DFT results

Compound; Symmetry; Case; Functional; Remark; Highest stable charge [e]; Lowest stable charge [e]
ordered In0.5Al0.5P; P-4m2; Ag_i; r²SCAN with HSE06 band edges; "a lower state may be missing; a further charge may be stable"; 1; -1
MgZnSe2; P-4m2; Ag on Mg's site, an ordered alloy; r²SCAN+rVV10 with HSE06 band edges; "a further charge may be stable; this method missed its lab check"; 0.00; -1
stibnite (Sb2S3); -; Sr_Sb, on the 4c site with 6 S neighbours at a mean 2.84 Å; DD-RSH-CAM; this method missed its lab check; 1; -1
cristobalite-like GeSe2; I-42d; Te_Se; r²SCAN+rVV10 with HSE06 band edges; -; 1; -2